At the MACE-MPA-0 (machine-learned potential) level, Ga2Al2SiO8 in C2/m shows an average volume per atom of 10.2 A^3/atom.